Simulation summary

With a mean-field microkinetic model on RPBE//rev-vdW-DF2 (worse than guessing on published processes), we obtain for Ru growth on Ru(0001) by thermal ALD with an EBBDRu/CH3CH2I/H2 pulse sequence (doses: 10 Pa for 2 s then 100 Pa for 10 s then 100 Pa for 10 s, with 5 s purges, PhEt: ethylbenzene) (remark: this model missed its lab check; the precursor already loosens a ligand as it lands; the model has no sink for the precursor's carbon, so any that stays limits growth; no growth of Ru, with solid C favoured; that may be false, as this functional puts deposition too far uphill) a net Ru atom uptake per ALD cycle at 200 °C of 0.011 atoms/nm², a net Ru atom uptake per ALD cycle at 300 °C of 0.046 atoms/nm² and a net Ru atom uptake per ALD cycle at 400 °C of 0.034 atoms/nm².